DFT results

When CaPbTeO6 [P42nm] is calculated with r2SCAN, the atomic volume is 13.3 Å3/atom.
We ran PBE on FeCrVO7 [Cc] and found that its largest atomic magnetic moment is 3.32 μB, its volume magnetization μ0M is 0.00 T and its energetic preference for ferromagnetism over the lowest-lying alternative ordering is -43 meV per magnetic atom.